Calculated properties

HSE06 run on SrPd4In (space group F-43m) (remark: doubtful: it includes the strain energy of another functional's geometry) finished: E_f = -0.62 eV atom⁻¹